According to SevenNet-l3i5 (machine-learned potential), Sr₃In₄O₉ (space group R32) has an elastic stiffness coefficient c44 of 22.18 GPa, a max. Γ phonon freq. (computed cell) of 608.5 1/cm, a Poisson's ratio from the Hill-averaged bulk and shear moduli of 0.344, a longitudinal sound speed in the polycrystalline material of 5.269 km s⁻¹, a vt (polycrystal) of 2.567 km s⁻¹ and an elastic-constant Debye temperature TD of 346.4 K.
According to PET-OMAD-S (machine-learned potential), Nb₂MoRu (space group P4/mmm) has an elastic stiffness coefficient c44 of 70.40 GPa, a Poisson's ratio from the Hill-averaged bulk and shear moduli of 0.326, a longitudinal sound speed in the polycrystalline material of 5.819 km s⁻¹, a vt (polycrystal) of 2.959 km s⁻¹ and an elastic-constant Debye temperature TD of 393.1 K.
At the PET-OMAD-S (machine-learned potential) level, WRh (space group P4/mmm) shows an elastic stiffness coefficient c44 of 170.4 GPa, a Poisson's ratio from the Hill-averaged bulk and shear moduli of 0.280, a longitudinal sound speed in the polycrystalline material of 5.291 km s⁻¹, a vt (polycrystal) of 2.923 km s⁻¹ and an elastic-constant Debye temperature TD of 398.2 K.
According to MACE-MPA-0 (machine-learned potential), RhCu₂In (space group P4/mmm) has an elastic stiffness coefficient c44 of 75.11 GPa, a Poisson's ratio from the Hill-averaged bulk and shear moduli of 0.320, a longitudinal sound speed in the polycrystalline material of 4.691 km s⁻¹, a vt (polycrystal) of 2.415 km s⁻¹ and an elastic-constant Debye temperature TD of 328.6 K.
At the PET-OMAD-S (machine-learned potential) level, SrPd₂SiAs (space group I4mm) shows an elastic stiffness coefficient c44 of 53.53 GPa, a Poisson's ratio from the Hill-averaged bulk and shear moduli of 0.300, a longitudinal sound speed in the polycrystalline material of 4.655 km s⁻¹, a vt (polycrystal) of 2.488 km s⁻¹ and an elastic-constant Debye temperature TD of 312.5 K.
At the MACE-MPA-0 (machine-learned potential) level, CdHg₄Se₄Te (space group I4̄m2) shows an elastic stiffness coefficient c44 of 20.58 GPa, a Poisson's ratio from the Hill-averaged bulk and shear moduli of 0.342, a longitudinal sound speed in the polycrystalline material of 2.831 km s⁻¹, a vt (polycrystal) of 1.389 km s⁻¹ and an elastic-constant Debye temperature TD of 146.1 K.
According to MACE-MPA-0 (machine-learned potential), BaAcGaO4 (space group I4mm) has an elastic stiffness coefficient c44 of 56.90 GPa, a Poisson's ratio from the Hill-averaged bulk and shear moduli of 0.296, a longitudinal sound speed in the polycrystalline material of 4.966 km s⁻¹, a vt (polycrystal) of 2.673 km s⁻¹ and an elastic-constant Debye temperature TD of 359.6 K.
According to PET-OMat-S (machine-learned potential), Y₃AgGa₂ (space group P4/mmm) has an elastic stiffness coefficient c44 of 45.60 GPa, a Poisson's ratio from the Hill-averaged bulk and shear moduli of 0.321, a longitudinal sound speed in the polycrystalline material of 4.009 km s⁻¹, a vt (polycrystal) of 2.060 km s⁻¹ and an elastic-constant Debye temperature TD of 240.4 K.
According to MACE-MPA-0+D3(BJ) (machine-learned potential), silver aluminum telluride (space group P3m1) has an elastic stiffness coefficient c44 of 3.74 GPa, a Poisson's ratio from the Hill-averaged bulk and shear moduli of 0.429, a longitudinal sound speed in the polycrystalline material of 3.294 km s⁻¹, a vt (polycrystal) of 1.164 km s⁻¹ and an elastic-constant Debye temperature TD of 132.4 K.
At the PET-MAD-S 1.6 (machine-learned potential) level, Ga₅AlP₄As₂ (space group P3m1) shows an elastic stiffness coefficient c44 of 37.64 GPa, a Poisson's ratio from the Hill-averaged bulk and shear moduli of 0.241, a Vickers hardness predicted by an empirical model of 6.858 GPa, a longitudinal sound speed in the polycrystalline material of 5.620 km s⁻¹, a vt (polycrystal) of 3.281 km s⁻¹ and an elastic-constant Debye temperature TD of 390.8 K.
At the PET-MAD-S 1.6 (machine-learned potential) level, VTa₂Mo (space group P4/mmm) shows an elastic stiffness coefficient c44 of 59.03 GPa, a Poisson's ratio from the Hill-averaged bulk and shear moduli of 0.336, a longitudinal sound speed in the polycrystalline material of 4.363 km s⁻¹, a vt (polycrystal) of 2.167 km s⁻¹ and an elastic-constant Debye temperature TD of 285.0 K.
At the PET-OMAD-S (machine-learned potential) level, SrMgRh2N2 (space group P4/mmm) shows an elastic stiffness coefficient c44 of 25.64 GPa, a Poisson's ratio from the Hill-averaged bulk and shear moduli of 0.315, a longitudinal sound speed in the polycrystalline material of 5.332 km s⁻¹, a vt (polycrystal) of 2.771 km s⁻¹ and an elastic-constant Debye temperature TD of 369.6 K.